wurtzite AlN (space group P63mc), Hf on Al's site next to Ti on Al's site, charge +1, spin 1/2, about Cs symmetry, nucleus: N with 3 Al at 1.88 to 1.93 Å, 1 Ti at 2.04 Å and 1 Hf at 2.90 Å, 2.04 Å from the atom with the most spin by PBEsol on HSE06 geometries => ¹⁴N isotropic hyperfine coupling constant -2.68 MHz, ¹⁴N dipolar HFCC A$_{dip}$ (A∥ = A$_{iso}$ + 2A_dip) 1.91 MHz, quadrupolar coupling constant C$_{Q}$ for nitrogen-14 -0.56 MHz, N↑ − N↓ in the atom's Voronoi cell 0.046 electrons